Task: estimate the HSE result for PbB2HfSe6 [R-3].
Answer: calculated lowest direct bandgap 1.900 eV

Task: estimate the PET-OMAD-S (machine-learned potential) result for Ta3WSi2 [Fmm2].
Answer: heat of formation -0.51 eV per atom

Task: estimate the DD-RSH-CAM result for BiKLi<sub>2</sub>S<sub>4</sub> [I-42m, #121].
Answer: calculated lowest direct bandgap 2.719 eV

Q: What does HSE06+BSE give for C<sub>2</sub>CaN<sub>2</sub>Se<sub>2</sub> [C2/c, #15] ([010] axis strained uniaxially by +3.6%)?
A: The E<sub>b</sub> (lowest direct exciton) is 1.039 eV and the refractive index at 589 nm including excitonic effects is 2.188.

Q: What does M06-SX give for indium niobate (InNbO<sub>4</sub>) [I-4m2, #119]?
A: The calculated lowest direct bandgap is 4.428 eV.

Task: estimate the PET-OMAD-S (machine-learned potential) result for GeSi3 [R-3] (+1% biaxial strain in the (0001) plane).
Answer: volume per atom 18.8 A^3/atom

Q: What does GGA-PBEsol give for Pb<sub>2</sub>S<sub>3</sub>Zn [Immm, #71] (remark: without LO-TO splitting)?
A: The maximum zone-center phonon frequency (no LO-TO splitting) is 252 cm-1.

Q: What does SevenNet-l3i5 (machine-learned potential) give for barium disilicide (BaSi<sub>2</sub>) [P4<sub>3</sub>32, #212] ([001] axis strained uniaxially by +1%)?
A: The lowest optical-branch frequency at the BZ center (negative for an imaginary mode) is 51.44 cm-1.